First-principles data

TaCo4Al5 (space group P4/mmm) by r2SCAN => n(Ta 5d) per atom summed over filled states 4.2, band center ε_5d − EF of occupied Ta states -2.42 eV, n(Co 3d) per atom summed over filled states 8.1, band center ε_3d − EF of occupied Co states -1.98 eV, n(Al 3p) per atom summed over filled states 2.3, band center ε_3p − EF of occupied Al states -4.27 eV
Cu6GaGe (space group Pmm2) by r2SCAN => n(Cu 3d) per atom summed over filled states 9.7, band center ε_3d − EF of occupied Cu states -3.39 eV, n(Ga 4s) per atom summed over filled states 1.4, band center ε_4s − EF of occupied Ga states -7.31 eV, n(Ga 4p) per atom summed over filled states 2.9, band center ε_4p − EF of occupied Ga states -3.96 eV
orthorhombic Ni₅SnO₄(BO₃)₂ (space group Pnma) by r2SCAN+U => n(Ni 3d) per atom summed over filled states 8.2, mean energy of the filled nickel 3d states measured from the valence band edge -2.75 eV, n(Sn 5s) per atom summed over filled states 0.6, mean energy of the filled tin 5s states measured from the valence band edge -7.12 eV, n(Sn 5p) per atom summed over filled states 0.9, mean energy of the filled tin 5p states measured from the valence band edge -5.10 eV
monoclinic CaPd₃P₂ (space group C2/m) by r2SCAN => n(Pd 4d) per atom summed over filled states 9.3, band center ε_4d − EF of occupied Pd states -3.59 eV, n(P 3p) per atom summed over filled states 3.8, band center ε_3p − EF of occupied P states -4.43 eV